C15H11NO3S in P-1 by r²SCAN+rVV10 => calculated band gap 2.22 eV
CuNi5Ge3 in P63/mcm by r²SCAN => states at the Fermi level per eV per atom of its element (Ni 3d) 0.54, states at the Fermi level per eV per atom of its element (Cu 3d) 0.083, states at the Fermi level per eV per atom of its element (Ge 4s) 0.040, states at the Fermi level per eV per atom of its element (Ge 4p) 0.25
BaAu3Sn4 in P4/mmm by r²SCAN => reflectance (450 nm) 57 %, reflectance (550 nm) 59 %, reflectance (633 nm) 63 %, reflectance (650 nm) 63 %
IrY4SeS2 in P2/m by r²SCAN => electrons per atom (filled shells, S 3p) 4.7, band centre from the Fermi level (filled shells, S 3p) -4.91 eV